Computed values

Ti2HfCN2 (space group I4mm), neutral Hf vacancy, 30-atom cell; DFT (PBEsol); mean outward displacement of first-shell atoms from the defect site 0.085 Å; max. displacement of host atoms 0.129 Å
ordered NiGe0.5Si0.5(100) (space group #4), 4.7 Å thick; revPBE (remark: doubtful: it includes the strain energy of another functional's geometry); surface energy 0.69 J m-2